Calculated properties

formula	case	theory	remark	desorption rate constant at 200 °C, log10(k/s⁻¹)	desorption rate constant at 300 °C, log10(k/s⁻¹)	desorption rate constant at 400 °C, log10(k/s⁻¹)
RuF4 adsorbed on Al/Ru-terminated RuAl(110)	-	detailed balance with unit sticking on r2SCAN+rVV10//rev-vdW-DF2	the same calculation in rev-vdW-DF2 missed its lab check on binding energies; the energy of spin polarization is rev-vdW-DF2's; some starts fell apart, so it may be short-lived; the slab's lower magnetic state isn't used	-34.9	-25.5	-19.0
AlHCl2 on Al/Cu-terminated η2-CuAl(001) (axis setting b < c < a)	-	detailed balance with unit sticking on rev-vdW-DF2	this method missed its lab check on binding energies	-4.5	-0.8	1.7
Al(N(CH3)2)3 adsorbed on Al-terminated D023-ZrAl3(110)	-	detailed balance with unit sticking on optB88-vdW//rev-vdW-DF2	the same calculation in rev-vdW-DF2 missed its lab check on binding energies	-10.7	-5.4	-1.7
Al(hfac)I2 adsorbed on Al/Cu-terminated θ-CuAl2(101)	hfac: hexafluoroacetylacetonate	detailed balance with unit sticking on rev-vdW-DF2	this method missed its lab check on binding energies; some starts fell apart, so it may be short-lived	-0.9	2.5	4.9
Al(MeC(NMe)2)(C2H5)2 adsorbed on Al-terminated Ni2Al3(10-11)	Me-amd: N,N'-dimethylacetamidinate	detailed balance with unit sticking on r2SCAN+rVV10//rev-vdW-DF2	the same calculation in rev-vdW-DF2 missed its lab check on binding energies	-3.4	1.1	4.2